Calculated properties

| Compound | Symmetry | Case | Method | Remark | Result |
|---|---|---|---|---|---|
| CGeSi10 | P3m1 | (11-20)-plane biaxial strain: -0.75% | GGA-PBEsol | - | strain energy 1.239 meV atom⁻¹; average in-plane stress (tensile positive) -1.529 GPa |
| HgZnSTe | I212121 | +1.5% uniaxial strain along [001], other dimensions held | r2SCAN meta-GGA | - | strain energy 1.326 meV atom⁻¹; uniaxial tensile stress (negative in compression) 1.044 GPa |
| BiIn2S2Sb | Cm | -2% [010] uniaxial strain | vdW-DF3-opt1 | - | strain energy 1.771 meV atom⁻¹; uniaxial tensile stress (negative in compression) -1.001 GPa |
| CdHg4MgTe6 | P3m1 | (0001)-plane biaxial strain: +1.5% | PET-OMat-S (machine-learned potential) | - | strain energy 3.487 meV atom⁻¹; average in-plane stress (tensile positive) 1.011 GPa |
| ordered Al2CS0.5Se0.5 | I-4 | under +1.8% shear between [100] and [001] | GGA-PBEsol | - | strain energy 1.441 meV atom⁻¹; shearing stress 1.625 GPa |
| ordered Rb0.5Li0.5GaS2 | I-4 | (100)-plane biaxial strain: +2% | PET-OMAD-S (machine-learned potential) | - | strain energy 2.875 meV atom⁻¹; average in-plane stress (tensile positive) 0.952 GPa |
| ordered Mg0.5Zn0.5O | R3m | (10-10)-plane biaxial strain: +2.4% | r2SCAN meta-GGA | - | strain energy 8.354 meV atom⁻¹; average in-plane stress (tensile positive) 4.787 GPa |
| BeHg3S2Se2 | Fmm2 | (001)-plane biaxial strain: +2% | GGA-PBEsol | - | strain energy 3.412 meV atom⁻¹; average in-plane stress (tensile positive) 1.147 GPa |
| SrTiF6 | R-3m | -2.25% biaxial strain in the (0001) plane | MACE-MPA-0 (machine-learned potential) | - | strain energy 5.152 meV atom⁻¹; average in-plane stress (tensile positive) -2.871 GPa |
| chalcopyrite magnesium silicon nitride | I-42d | (001)-plane biaxial strain: +1% | DFT-LDA | - | strain energy 0.981 meV atom⁻¹; average in-plane stress (tensile positive) 1.576 GPa |
| γ-InSe | R3m | +1.5% shear strain between [1-100] and [0001] | PBEsol+D3 | - | strain energy 0.280 meV atom⁻¹; shearing stress 0.220 GPa |
| 2H-WS2 | P63/mmc | +2% uniaxial strain along [11-20] | PET-OMAD-S+D3(BJ) (machine-learned potential) | - | strain energy 4.857 meV atom⁻¹; uniaxial tensile stress (negative in compression) 4.685 GPa |
| Zn2CdHgS3Se | Amm2 | +0.75% biaxial strain in the (100) plane | GGA-PBEsol | - | strain energy 0.879 meV atom⁻¹; average in-plane stress (tensile positive) 0.826 GPa |
| ZnSiSb2 | I-42d | +0.5% biaxial strain in the (100) plane | r2SCAN meta-GGA | - | strain energy 0.403 meV atom⁻¹; average in-plane stress (tensile positive) 0.465 GPa |
| Cu2O | Pn-3m | +1.5% shear strain between [110] and [001] | DFT-LDA | - | strain energy -0.040 meV atom⁻¹; shearing stress -0.126 GPa |
| MgPbSn2Te4 | P2/m | (001)-plane biaxial strain: +1.5% | SCAN | - | strain energy 2.789 meV atom⁻¹; average in-plane stress (tensile positive) 0.960 GPa |
| Ga2AlP3 | I-4m2 | +1.5% biaxial strain in the (001) plane, other dimensions held | PET-OMat-S (machine-learned potential) | - | strain energy 5.023 meV atom⁻¹; average in-plane stress (tensile positive) 2.495 GPa |
| zincblende boron phosphide | - | -1.6% [001] uniaxial strain | PET-MAD-S 1.6 (machine-learned potential) | - | strain energy 2.731 meV atom⁻¹; uniaxial tensile stress (negative in compression) -4.680 GPa |
| LiHgBiF6 | P3 | -0.5% uniaxial strain along [0001] | GGA-PBEsol | - | strain energy 0.075 meV atom⁻¹; uniaxial tensile stress (negative in compression) -0.395 GPa |
| ordered Ge0.1Sn0.9 | R3m | +3% (0001) biaxial strain, out-of-plane dimension fixed | SevenNet-l3i5 (machine-learned potential) | - | strain energy 11.97 meV atom⁻¹; average in-plane stress (tensile positive) 1.693 GPa |
| HfK2O6Te | Fm-3m | +1.2% [001] uniaxial strain | r2SCAN-L | - | strain energy 1.767 meV atom⁻¹; uniaxial tensile stress (negative in compression) 4.027 GPa |
| Sn2PtS3Se3 | P3m1 | -1.2% uniaxial strain along [0001] | DFT-LDA | doubtful: it relaxed to a cell whose proportions differ from the given one's by over 8% | strain energy 0.312 meV atom⁻¹; uniaxial tensile stress (negative in compression) -0.401 GPa |
| silicon | Ia-3 | (001)-plane biaxial strain: -0.8% | vdW-DF2 | - | strain energy 1.570 meV atom⁻¹; average in-plane stress (tensile positive) -1.490 GPa |
| SeTe2 | R3m | (0001)-plane biaxial strain: +1.2% | r2SCAN+D3(BJ) | - | strain energy 2.054 meV atom⁻¹; average in-plane stress (tensile positive) 0.891 GPa |